Computed values

## WMoS4, free-standing 2D crystal, -0.75% in-plane uniaxial strain perpendicular to the shortest lattice vector
DFT (PBEsol) results
a: 3.149 Å
cell length b: 5.405 Å
average nearest-neighbor distance: 2.389 Å
distance between the outermost atomic planes: 3.133 Å
shortest bond length from W to its first coordination sphere: 2.386 Å
longest W bond length in the first coordination shell: 2.397 Å

## tetragonal Mn4Al3C2 (P4/mmm)
DFT (PBE) results
a: 8.170 Å
cell parameter along the c axis: 2.759 Å

## monoclinic InAlGa3Sb5 (Pm), +3% uniaxial strain parallel to [001]
DFT (PBEsol) results
a: 7.542 Å
cell length b: 4.384 Å
cell parameter along the c axis: 18.64 Å
mass per unit volume: 5.228 g/cm^3
average nearest-neighbor distance: 2.687 Å
shortest bond length from Sb to its first coordination sphere: 2.669 Å

## orthorhombic Pb5HfMn4O15 (Cmm2)
PBE+U results
a: 5.534 Å
cell length b: 27.70 Å
cell parameter along the c axis: 4.136 Å

## tetragonal Mn6RuPtC2 (P4/mmm)
DFT (PBEsol) results
remark: doubtful
a: 3.751 Å
cell parameter along the c axis: 7.724 Å
mass per unit volume: 9.928 g/cm^3
average nearest-neighbor distance: 2.039 Å

## HfSnS4, free-standing 2D crystal
DFT (PBEsol) results
a: 3.609 Å
cell length b: 6.337 Å
average nearest-neighbor distance: 2.537 Å
distance between the outermost atomic planes: 2.922 Å

## IrMn3F12 (Im-3m)
PBE+U results
a: 8.000 Å

## orthorhombic HfNbGe4 (F222), +1.5% equibiaxial strain in (001)
DFT (PBE) results
a: 5.239 Å
cell length b: 8.965 Å
cell parameter along the c axis: 8.972 Å
mass per unit volume: 8.857 g/cm^3
average nearest-neighbor distance: 2.693 Å
shortest bond length from Ge to its first coordination sphere: 2.682 Å